First-principles data

With r²SCAN+U, we obtain for Co2K2O5 (Cmce) a magnetization M of 0.00 μB per atom.
Calculations on ScSr2O3Cl (P4/nmm) with r²SCAN yield a magnetization M of 0.00 μB per atom.
With r²SCAN+U, we obtain for Ni3Rb4F12 (P2/m) (remark: the magnetic order is undecided) a magnetization M of 0.21 μB per atom.
With r²SCAN+U, we obtain for Mn5Ba3O8 (P-4) a magnetization M of 0.31 μB per atom.
With PBE+D3, we obtain for SbF3 (Cm) a magnetization M of 0.00 μB per atom.
Calculations on Sn2Ba (P-3m1) with LDA yield a magnetization M of 0.00 μB per atom.
With r²SCAN, we obtain for NiK3SiO5 (Cmc21) (remark: the magnetic order is undecided) a magnetization M of 0.10 μB per atom.
With PBE+U, we obtain for V4AlLiO6 (C2/m) a magnetization M of 0.00 μB per atom.
Calculations on In4IrLaLi (P4/mmm) with r²SCAN yield a magnetization M of 0.00 μB per atom.
With r²SCAN, we obtain for MnCsHP3O10 (C2) a magnetization M of 0.00 μB per atom.
Calculations on Rh2Ru5Zr4As6 (I4/mmm) with PBE yield a magnetization M of 0.00 μB per atom.
With r²SCAN, we obtain for NiRbCsO3 (Ama2) a magnetization M of 0.00 μB per atom.
With HSE06, we obtain for AlLi5S4 (Pm) a magnetization M of 0.00 μB per atom.
Calculations on NbLiB3H (Cmcm) with r²SCAN yield a magnetization M of 0.00 μB per atom.
With r²SCAN+rVV10, we obtain for VFe3S4 (P63mc) a magnetization M of 0.00 μB per atom.
With r²SCAN, we obtain for La2CaP2 (I4/mmm) a magnetization M of 0.07 μB per atom.
With r²SCAN+rVV10, we obtain for In2ZnS4 (I-42d) a magnetization M of 0.00 μB per atom.
Calculations on Al2Ba2KF11 (I4/mmm) with r²SCAN yield a magnetization M of 0.00 μB per atom.
Calculations on PbPSe3 (P21/c) with r²SCAN yield a magnetization M of 0.00 μB per atom.
Calculations on Mn2PtAl2 (Cmmm) with r²SCAN+rVV10 yield a magnetization M of 0.00 μB per atom.
Calculations on AuIrHfLi (F-43m) with r²SCAN yield a magnetization M of 0.00 μB per atom.
Calculations on BaLaTe4 (P4/nbm) with PBE yield a magnetization M of 0.00 μB per atom.
With r²SCAN+rVV10, we obtain for I-phase MoCu2S4 a magnetization M of 0.00 μB per atom.
With r²SCAN, we obtain for CuSeCN (P63mc) a magnetization M of 0.00 μB per atom.
With r²SCAN, we obtain for SnNiLa (P213) a magnetization M of 0.00 μB per atom.
Calculations on Ir4BaB4 (P42/n) with PBEsol yield a magnetization M of 0.00 μB per atom.
Calculations on NbTaOs2K4O12 (I41/amd) with HSE06+D3 yield a magnetization M of 0.00 μB per atom.
With r²SCAN+rVV10, we obtain for PtCOI2 (P-1) a magnetization M of 0.00 μB per atom.
With r²SCAN+rVV10, we obtain for SnS2 (I-42d) a magnetization M of 0.00 μB per atom.
With r²SCAN+U, we obtain for TiCsO2 (I-4) a magnetization M of 0.25 μB per atom.
Calculations on CsCrC2O6 (R-3) with r²SCAN+U (remark: the magnetic order is undecided) yield a magnetization M of 0.30 μB per atom.
Calculations on CoTcSi (Pnma) with r²SCAN yield a magnetization M of 0.00 μB per atom.